DFT results

According to r²SCAN, YZrF7 (space group P2_1) has an energy above the convex hull of 19 meV per atom, a cohesive energy of the solid of 6.00 eV per atom and a mass density of 3.73 g/cc.
According to r²SCAN+rVV10, HgNpO2(TeO3)2 (space group C2/m) has an energy above the convex hull of 8 meV per atom, a cohesive energy of the solid of 4.45 eV per atom, a mass density of 7.31 g/cc and a formation energy with SOC of -1.658 eV per atom.
At the r²SCAN level, PdTeO4 (space group P21/c) shows a ratio of bulk to shear moduli (K/G) of 2.28, a P-wave velocity V_P of 6.15 km s⁻¹, a v_t of 3.24 km s⁻¹, an average acoustic velocity of 3.62 km s⁻¹, a T_D of 469 K and a minimum phonon thermal conductivity of 1.3 W/(m K).
At the r²SCAN level, La2Ni2Al3 (space group C2/m) shows an elastic constant C46 of -0.7 GPa.
At the r²SCAN shifted to the HSE06 gap level, SrZrF6 (space group Cmme) shows a n(0) of 1.53, an optical permittivity ε_opt of 2.34, a refractive index n (λ = 589 nm) of 1.54, an optical anisotropy Δn in the long-wavelength limit of 0.020, a 589 nm birefringence of 0.021 and a reciprocal dispersive power of 85.
At the r²SCAN+rVV10 level, C12H12N2S2 (space group P21) shows an elastic constant C46 of -0.6 GPa.
According to r²SCAN+U, Sr3LaCr2Mo2O12 (space group Pm) has an average Bader volume per Sr atom of 15.6 Å^3, an average Bader volume per La atom of 17.4 Å^3, an average Bader volume per Cr atom of 7.4 Å^3, an average Bader volume per Mo atom of 9.5 Å^3 and an average Bader volume per O atom of 12.1 Å^3.
According to r²SCAN+rVV10, CsAg2YBr6 (space group R3) has an average Bader charge of Cs of 0.86 e, an average Bader charge of Ag of 0.53 e, an average Bader charge of Y of 2.09 e and an average Bader charge of Br of -0.67 e.
At the r²SCAN level, the 119Sn Mössbauer resonance in BaIn4Sn2 (space group P4_2/mnm) shows a δ_IS (Sn, rel. to CaSnO3 or SnO2) of 2.34 mm/s, a ΔE_Q(Sn) of 1.14 mm/s, a tin electric field gradient (V_zz) of -13.7 ×10²¹ V/m² and a η_Q(Sn) of 0.02.
At the r²SCAN+rVV10 level, Ca2YGaTe5 (space group Cmc2_1) shows an average Bader charge of Ca of 1.51 e, an average Bader charge of Y of 1.85 e, an average Bader charge of Ga of 0.64 e and an average Bader charge of Te of -1.10 e.
At the r²SCAN level, YZr4Ru5 (space group P4/mmm) shows an unscreened free-electron (Drude) plasma energy of 4.45 eV, a smallest principal Drude plasma energy ħω_p of 4.13 eV, a ħω of the lowest plasmon of 11.47 eV, a solar absorptivity of the opaque material of 45 %, a luminous transmittance of a 10 nm thick film of 25 % and a width of the hyperbolic frequency range of 0.00 eV.
According to r²SCAN, Ni3Al2 (space group P63/mmc) has a ΔE_f of -0.49 eV per atom.
At the r²SCAN+rVV10 level, Ba6Sb3O2 (space group I4/mmm) shows a Fermi-level DOS including spin-orbit effects of 0.46 per eV per atom.
According to r²SCAN, Rh2ZnAl (space group Fm-3m) has an absorptive part of the interband relative permittivity at 3 eV of 11 and an absorptive part of the interband relative permittivity at 5 eV of 3.7.
At the r²SCAN level, LaAuAl6 (space group P4/mmm) shows an atomic volume of 20.1 Å3/atom.
According to r²SCAN, RbNpGeO5 (space group C2/c) has a m* of holes at 18° from the normal to (100) of 11 m_0 and a hole effective mass along [010] of 40 m_0.